Ti2W5 (R-3m) by DFT-r2SCAN => plasma frequency ωp 5.46 eV, Fermi velocity vF (rms) 4.89 ×10⁵ m/s, product of resistivity and mean free path 8.47 ×10⁻¹⁶ Ω m², smallest intraband plasma frequency 5.19 eV, plasma frequency along the direction where it is highest 5.60 eV, best-axis ρλ 8.19 ×10⁻¹⁶ Ω m²
Na6ZnBr6Cl2 (#225) by r²SCAN+rVV10 => energy separation between the two highest valence bands 0.00 eV
NaCuMgSe2 (#13) by DFT-r2SCAN => convex hull distance ΔE_hull 76 meV atom⁻¹, E_coh 3.32 eV per atom, volumetric mass density 3.79 g cm⁻³
ZnWN2 (#194) by DFT-r2SCAN => electron band mass 0.48 m₀